DFT results

Task: estimate the r²SCAN result for MnCoRuSb (space group F-43m, cubic).
Answer: theoretical density 9.79 g/cc, atomisation energy per atom 4.38 eV per atom and N(E_F) 0.32 per eV per atom

Task: estimate the r²SCAN result for CsLuMo2O8 (space group Pccm, orthorhombic).
Answer: theoretical density 5.49 g/cc, decomposition energy ΔE_d (compound minus competing phases) -28 meV atom⁻¹ and atomisation energy per atom 5.85 eV per atom

Task: estimate the rev-vdW-DF2 result for Hg3ICl (space group I4mm, tetragonal).
Answer: theoretical density 6.71 g/cc and decomposition energy ΔE_d (compound minus competing phases) 90 meV atom⁻¹

Q: What does r²SCAN give for CaSi(BO3)2 (space group R-3, rhombohedral)?
A: The theoretical density is 3.27 g/cc, the decomposition energy ΔE_d (compound minus competing phases) is 68 meV atom⁻¹ and the atomisation energy per atom is 6.52 eV per atom.

Q: What does PBE give for K4Au3 (space group I-43d, cubic)?
A: The theoretical density is 4.81 g/cc, the atomisation energy per atom is 2.06 eV per atom and the N(E_F) is 0.76 per eV per atom.

Task: estimate the r²SCAN result for K3Hg2Sc3O8 (space group P-1, triclinic).
Answer: theoretical density 5.36 g/cc, decomposition energy ΔE_d (compound minus competing phases) 27 meV atom⁻¹ and atomisation energy per atom 4.76 eV per atom

Q: What does r2SCAN+D4 give for (H3PO)(PI3) (space group P1, triclinic)?
A: The theoretical density is 3.59 g/cc and the decomposition energy ΔE_d (compound minus competing phases) is 117 meV atom⁻¹.

Task: estimate the r²SCAN result for CaCu2Ge (space group P63/mmc).
Answer: theoretical density 5.41 g/cc, atomisation energy per atom 3.74 eV per atom and N(E_F) 0.306 per eV per atom